Simulation summary

* additional F atom in a-Ru70Ta30, in one cell, at the highest saddle of the easiest endless path, with nearby atoms Ta 2.04, Ta 2.06, Ru 2.24 Å away: r2SCAN meta-GGA (remark: a learned potential made the glass) imaginary vibrational frequency of F in the fixed host (lowest of three modes) 89 cm⁻¹, vibrational frequency of F in the fixed host (middle of three modes) 223 cm⁻¹, vibrational frequency of F in the fixed host (highest of three modes) 544 cm⁻¹